DFT results

ωB97M(2) with measured sublimation enthalpies run on reaction MoH2(EtCp)2(g) + 14 HCOOH(g) → Mo(s) + 28 CO(g) + 24 H2(g) (remark: the same calculation in ωB97M-V missed its lab check) finished: reaction enthalpy at 298 K = 22.03 eV
ωB97M-V with measured sublimation enthalpies run on reaction 1/2 [RuCl2(CO)3]2(g) + SiH4(g) → Ru(s) + SiCl2(g) + 3 CO(g) + 2 H2(g) (remark: this method missed its lab check) finished: reaction enthalpy at 298 K = 1.60 eV